Formula  Space group  System  Method  Relaxed d_1,2 (top layer = 1) [angstrom]  Relaxed d_2,3 (top layer = 1) [angstrom]  Relaxed d_3,4 (top layer = 1) [angstrom]
PtAl  P213  isolated 0.73 nm thick (100) slab, film of 6 atomic layers, two mixed Al/Pt surfaces cut 0.92 Å above the underlying Al/Pt layer, top surface covered with an ordered oxygen adlayer of 4.2 atoms nm⁻²  r2SCAN meta-GGA  0.783  1.664  0.856
ditantalum nitride  P-3m1  isolated 1.47 nm thick (0001) slab, 9-atomic-layer slab, Ta-terminated on both sides, unrelaxed spacing of 1.26 Å to the subsurface N layer  r2SCAN meta-GGA  1.234  1.230  2.361